tetragonal SrNbO3 was studied in mBEEF, where its density of electronic states g(E) within roughly 0.2 eV on either side of the Fermi level equals 0.268 states/eV per atom.